Relaxed structures from a DFT study of K on Sn's site next to interstitial H in SnO (P4/nmm)

They can include metastable forms, forms that only their symmetry keeps from distorting, and reference structures, such as a clean host or a free molecule. Many lattices were held, and may come from another functional. Learned potentials proposed many of the starting structures, and made any amorphous part.

A supercell with the defect (1 H, 1 K, 60 O and 59 Sn atoms), relaxed in r2SCAN:
121
Lattice="-3.8079 -7.6159 9.8774 7.6159 3.8079 9.8774 -7.6159 11.4238 0" pbc="T T T"
Sn -2.757 4.739 1.161
K -6.679 8.418 1.362
Sn -0.976 -0.981 3.84
Sn -4.728 2.909 3.78
Sn -0.921 2.866 3.771
Sn -4.745 6.671 3.849
Sn -0.911 6.704 3.77
Sn -4.796 10.428 3.833
O -0.953 0.931 4.921
O -4.716 1.005 4.898
O -2.815 2.9 4.933
O -0.9 4.799 4.91
O -2.817 6.692 4.913
O -0.925 8.615 4.945
O -2.894 10.449 4.927
O -4.813 12.324 4.915
O -0.998 -2.894 5.006
O -2.865 -0.954 4.964
O 0.912 -1.006 5.009
O 0.947 2.847 4.974
O -4.724 4.806 4.977
O -6.691 6.647 4.981
O -4.784 8.532 5.037
Sn -2.899 -2.884 6.115
Sn 0.933 0.938 6.112
Sn -2.849 0.981 6.086
Sn -6.661 4.752 6.129
Sn -2.796 4.787 6.093
Sn 0.968 4.783 6.095
Sn -2.841 8.568 6.111
Sn -2.904 12.366 6.091
Sn -6.701 8.529 6.171
H 0.951 9.597 8.541
Sn -1.305 10.535 8.649
Sn -4.625 -0.961 8.731
Sn -0.962 -0.97 8.748
Sn -8.592 2.778 8.723
Sn -4.725 2.901 8.723
Sn -0.918 2.908 8.726
Sn 2.826 2.895 8.716
Sn -8.578 6.569 8.722
Sn -4.797 6.636 8.731
Sn -0.976 6.737 8.711
Sn 2.907 6.74 8.711
Sn -4.878 10.426 8.737
Sn -0.96 14.219 8.733
O 0.962 10.205 9.316
O -10.494 2.923 9.744
O -4.661 -2.924 9.837
O -0.978 -2.913 9.849
O -8.337 0.874 9.784
O -4.667 1.003 9.843
O 2.781 0.952 9.82
O 2.82 4.849 9.838
O -1.213 12.315 9.782
O -2.837 -4.864 9.883
O -6.445 -0.981 9.918
O 0.903 -0.987 9.928
O -0.933 0.977 9.862
O -6.595 2.875 9.877
O -2.791 2.926 9.883
O 0.952 2.906 9.923
O 4.652 2.898 9.912
O -8.536 4.691 9.892
O 6.605 4.725 9.9
O -4.74 4.779 9.923
O -0.9 4.846 9.858
O -6.703 6.607 9.886
O -2.866 6.669 9.85
O 4.789 6.675 9.86
O 0.968 6.8 9.857
O -4.842 8.494 9.895
O -1.055 8.631 9.891
O 2.987 8.645 9.897
O -3.049 10.414 9.929
O -2.815 -0.95 9.955
Sn 0.962 8.615 10.945
Sn -2.862 -6.77 11.001
Sn -2.83 -2.936 11.037
Sn 0.901 -2.925 11.048
Sn -6.575 0.986 11.015
Sn -2.814 1.002 11.04
Sn 0.94 0.974 11.038
Sn 4.656 0.976 11.022
Sn -6.676 4.719 11.048
Sn -2.825 4.799 11.035
Sn 0.968 4.832 11.024
Sn 4.736 4.774 11.026
Sn -2.918 8.535 11.054
Sn -0.992 -4.779 13.647
Sn 2.843 -0.991 13.648
Sn -4.771 2.876 13.649
Sn 2.874 2.868 13.646
Sn -0.942 -0.933 13.652
Sn -0.891 2.893 13.651
Sn -4.796 6.632 13.663
Sn -0.933 6.672 13.661
Sn -0.996 10.439 13.729
O 0.892 -4.788 14.813
O -0.98 -2.847 14.778
O 0.947 -0.965 14.805
O -2.823 -0.884 14.841
O 2.869 0.932 14.765
O -0.908 0.995 14.81
O -2.818 2.895 14.754
O 1.01 2.882 14.833
O -4.795 4.743 14.85
O -0.897 4.786 14.822
O -2.859 6.622 14.787
O 0.988 6.703 14.803
O -4.793 8.516 14.821
O -0.97 8.551 14.84
O -2.888 10.421 14.838
Sn -2.821 1.006 15.928
Sn 0.92 -2.873 15.963
Sn 0.992 0.95 15.957
Sn -2.841 4.757 15.957
Sn 1.007 4.797 15.964
Sn -2.891 8.513 15.988
Sn -0.592 2.915 18.523
Sn 2.887 -1.021 18.592
